Calculated properties

* C interstitial near the amorphous Al₂O₃/amorphous InGaZn₄O₇ interface, at a depth of 2.0 Å in amorphous Al₂O₃ from interface 2, first shell of 1 Al + 2 O for defect charge +2 and 2 Al + 1 O for 0: DFT-HSE06 (remark: one site in one model; one charge is only metastable; not converged with the cell's size; this method missed its lab check; includes rebonding) ε_vert(0→+1) − E_VBM(a-InGaZn₄O₇) 0.62 eV, E_rel (q: 0 → +1, after the vertical transition) 2.01 eV, offset ΔQ of the potential energy minima in the configuration coordinate diagram, +1/0 5.5 amu^½ Å